At the DFT (PBEsol) level, GeSn₂N₄ (#11) (ε_[001] = +2%, uniaxial) shows a theoretical minimum direct band gap of 0.474 eV.
According to r²SCAN+rVV10, LaLuTa2S8 (Cm) has a theoretical minimum direct band gap of 0.864 eV.
According to HSE06@PBE, Al₂Se₃ (#164) (ε_[11̄00] = +2.4%, uniaxial) has a theoretical minimum direct band gap of 1.771 eV. Measurements on unstrained Al2Se3 (defect wurtzite, P63mc) find a band gap of 3.1 eV (300 K).
At the HSE06 hybrid DFT level, 4H-SiC (P63mc) shows a theoretical minimum direct band gap of 4.433 eV. When SiC (3C, F-43m) is measured, the smallest direct gap is 6.0 eV (298 K).